Simulation summary

| formula | symmetry | theory | crystallographic density D_x [g cm⁻³] | mean nearest-neighbour (NN) spacing [angstrom] | unit cell dimension a [angstrom] | lattice constant b [angstrom] | cell length c [angstrom] | cell angle beta (conventional cell) [deg] |
|---|---|---|---|---|---|---|---|---|
| Au8Pd8PtRuBa6 | P2 | r2SCAN | 11.42 | 2.882 | 9.762 | 5.684 | 9.861 | 109.6 |